Computed values

r2SCAN+rVV10 predicts that In2TiCl6 (C2/m) (remark: doubtful) has a lattice constant c of 6.799 Å.
PET-OMAD-S (machine-learned potential) predicts that Ba2Ca6ZnAg3 (I4mm) has a formation energy of -0.15 eV per atom.
HISS predicts that Mn2RuC6As6 (P-31m) has a net magnetic moment of 0.67 μB per atom.
HSE12 predicts that HfSc2B6 (P6/mmm) has a bulk modulus of 224 GPa.
PBEsol predicts that NaKPdC2 (P3m1) (remark: doubtful) has a mean electronic relative permittivity of 6.691 and a long-wavelength refractive index (mean over directions) of 2.587.
HSE06 predicts that GeBi2Te4 (R-3m) (uniaxial strain ∥ [0001]: -1.5%) has a calculated band gap of 0.93 eV. In the lab, unstrained GeBi2Te4 (R-3m) shows an optical gap of 0.23 eV (298 K).
rev-vdW-DF2 gives Li2PbCl4 (C2/m) a mean electron effective mass of 0.55 electron masses.
r2SCAN predicts that KSrRhF6 (P312) (ε_biax = +1% in the (11-20) plane) has a lowest optical phonon at the zone centre (negative if imaginary) of -54.77 cm⁻¹, a mean electronic relative permittivity of 2.273 and a long-wavelength refractive index (mean over directions) of 1.508.